Computed values

[N12] copper germanium selenide (Cmc2_1, no. 36), Cl replacing Se (next to 3 Cu and 1 Ge), 1 out of 18: calculated E_gap (HOMO-LUMO) = 0.000 eV
[OFR2] BaCaN4 (C2), neutral Ca vacancy, 24-atom cell, from the pure elements (remark: doubtful: it includes the strain energy of another functional's geometry): defect formation enthalpy ΔHf = 3.0 eV
[TM] KTlCl4 (I4_1/a, no. 88): enthalpy of formation = -1.3 eV/atom
[PET-OMat-S (machine-learned potential)] FePd9Ag2 (P4/mmm, no. 123), neutral Ag-on-Pd antisite defect (site 1 of 4), 24-atom simulation cell, with respect to the elemental phases: defect formation enthalpy ΔHf = 0.3 eV